ordered Zr0.75Ti0.25O2 in Fmm2, bismuth substituting for zirconium (BiZr) (4-fold site), 1 in every 6 substituted / LAK (remark: doubtful: it includes the strain energy of another functional's geometry) / substitution energy 8.71 eV